Calculated properties

Task: estimate the r²SCAN result for interstitial F next to interstitial H in wurtzite GaN (P63mc) (charge 0, Cs symmetry, local vibrational mode: the 3rd highest of 8, a bend or wag of H across its bond to N) (remark: may lie within the host's longitudinal optical band).
Answer: mode frequency (harmonic) 783 1/cm and harmonic vibrational frequency with one ¹⁴N atom 1.01 Å from the defect's H replaced by ¹⁵N 778 1/cm

Q: What does RPBE at r2SCAN's lattice give for Se on Si's site next to interstitial O in diamond cubic Si (Fd-3m) (charge +2, Cs symmetry, local vibrational mode: the highest of 2, an asymmetric Si-O-Si stretch)?
A: The vibrational wavenumber in the harmonic approximation using a cell with 64 sites and a single k point is 1086 1/cm.

Q: What does r²SCAN give for C<sub>Si</sub>–Sn<sub>Si</sub> in alpha-quartz SiO<sub>2</sub> (charge +1, C1 symmetry, local vibrational mode: the 2nd highest of 2) (remark: its lab check passed, but had no case like this)?
A: The mode frequency (harmonic) is 1480 1/cm and the harmonic frequency with ¹³C substituted for ¹²C at the defect C atom is 1442 1/cm.

Task: estimate the rev-vdW-DF2 result for the band of the scissor of SiH2 bonded to Cl and O (mixed with the wag of SiH2 bonded to Cl and O; one mode per cell) at the reacting site after the step O-H* + SiH2Cl2 → O-SiH2Cl* + HCl on hydroxyl-covered (0001) face of alpha-Al<sub>2</sub>O<sub>3</sub> with 15.3 bridged OH groups/nm² (cell area 1.4 nm²) (remark: such values missed their lab check in r2SCAN+rVV10; the product may have lower forms).
Answer: harmonic normal-mode frequency 990 1/cm

Q: What does HSE06 at r2SCAN's lattice give for N<sub>i</sub> in 4H-SiC (4H polytype, charge +1, C1 but nearly Cs symmetry, local vibrational mode: the 3rd highest of 3, in a phonon gap) (remark: its lab check passed, but had no case like this)?
A: The mode frequency (harmonic) is 646 1/cm.

Q: What does r2SCAN+rVV10 give for the band of the Mo-Cl stretch of Cl bonded to Mo (mixed with the skeletal bend at Mo bonded to Cl and three O; one mode per cell) at the reacting site after the step O-H* + MoO2Cl2 → O-MoO2Cl* + HCl on hydroxylated bixbyite In<sub>2</sub>O<sub>3</sub>(111) surface with 3.4 bridging OH/nm² (cell area 1.8 nm²) (remark: such values missed their lab check in r2SCAN+rVV10; the product may have lower forms)?
A: The harmonic normal-mode frequency is 452 1/cm and the harmonic wavenumber ν̃ of the deuterated analogue (D instead of H) is 452 1/cm.

Q: What does PBEsol give for the band of the antisymmetric N-H stretch of weakly hydrogen-bonded NH2 bonded to Si (one mode per cell) at the reacting site after the step N-H* + SiH3(NiPr2) → N-SiH3* + HNiPr2 on β-Si<sub>3</sub>N<sub>4</sub>(0001) (NH<sub>2</sub>: 6.0 nm⁻², NH: 6.0 nm⁻²) (cell area 1.5 nm²) (remark: such values missed their lab check in r2SCAN+rVV10; the product may have lower forms)?
A: The harmonic normal-mode frequency is 3508 1/cm.

Q: What does r2SCAN+rVV10 give for a gain peak (mostly the bend of CH bonded to two C and Ru) in the infrared difference spectrum (after less before, reacting groups only, field normal to the surface, 20 cm-1 line width) of the step aniline → NHPh* + H* (aniline dissociates at a bond to H) on bare Ru(0001) (1.0 nm² cell) (remark: such values missed their lab check in r2SCAN+rVV10; the product may have lower forms)?
A: The harmonic normal-mode frequency is 1120 1/cm.

Task: estimate the r2SCAN+rVV10 result for the band of the twist of NH2 bonded to two Hf (mixed with the wag of NH2 bonded to two Hf; 4 modes per cell) on aminated monoclinic HfO2(001), with 3.8 bridging NH2 and 3.8 bridging OH per nm² (cell area 1.1 nm²) (remark: such values missed their lab check in r2SCAN+rVV10).
Answer: harmonic vibrational frequency (intensity-weighted average) 687 1/cm and harmonic wavenumber ν̃ of the deuterated analogue (D instead of H) 489 1/cm

Task: estimate the r2SCAN+rVV10 result for a gain peak (mostly the antisymmetric N-H stretch of hydrogen-bonded NH2 bonded to Al) in the infrared difference spectrum (after less before, reacting groups only, field normal to the surface, 20 cm-1 line width) of the step N-H* + Hf(NMe2)4 → N-Hf(NMe2)3* + HNMe2 on AlN(10-10) with all Al on-top sites singly occupied by NH<sub>2</sub> and all N on-top sites by H (cell area 0.9 nm²) (remark: noisy force constants; the product may have lower forms).
Answer: harmonic normal-mode frequency 3543 1/cm

Q: What does ωB97X-D3(BJ) give for gaseous SnFI (name: fluoroiodotin)?
A: The harmonic vibrational wavenumber (mode 1 of 3, in increasing order) is 134 1/cm, the harmonic vibrational wavenumber (mode 2 of 3, in increasing order) is 223 1/cm and the harmonic vibrational wavenumber (mode 3 of 3, in increasing order) is 593 1/cm.

Task: estimate the rev-vdW-DF2 result for the band of the Ga-O stretch of OH bonded to Ga (mixed with the antisymmetric Ga-O stretch of OH bonded to two Ga; the 2nd highest in wavenumber of 3 such; 2 modes per cell) on hydroxylated β-Ga<sub>2</sub>O<sub>3</sub>(010) surface with 5.8 terminal and 5.8 bridging OH groups per nm² (cell area 1.4 nm²) (remark: such values missed their lab check in r2SCAN+rVV10; less sure, as it couples to atoms that were held).
Answer: harmonic vibrational frequency (intensity-weighted average) 516 1/cm

Task: estimate the RPBE at r2SCAN's lattice result for Li<sub>Zn</sub>–N<sub>O</sub> in ZnGaInO<sub>4</sub> (P2/m) (Ga and Zn ordered in rows, charge +3, C1 symmetry, local vibrational mode: the 3rd highest of 3 found about its light atoms, mainly a stretch of O-Li) (remark: its lab check passed, but had no case like this; further local modes may be missing; may lie within the host's longitudinal optical band).
Answer: mode frequency (harmonic) 720 1/cm

Q: What does rev-vdW-DF2 give for the band of the wag of CH2 bonded to C and S (mixed with the rock of CH3 bonded to C; one mode per cell) at the reacting site after the step EtSH → SEt* + H* (EtSH dissociates at a bond to H) on clean Cu(111) surface (cell area 0.9 nm²) (remark: such values missed their lab check in r2SCAN+rVV10; the product may have lower forms)?
A: The harmonic normal-mode frequency is 1209 1/cm.

Q: What does PBEsol give for the band of the bend of GeH bonded to three Ge (6 modes per cell) at the reacting site before the step O-H* + HfCl4 → O-HfCl3* + HCl on dimerized Ge(100)-(2×1) slab with one Ge–OH and one Ge–H bond per dimer (all Ge–OH on the same side of the row) (cell area 1.3 nm²)?
A: The harmonic vibrational frequency (intensity-weighted average) is 519 1/cm.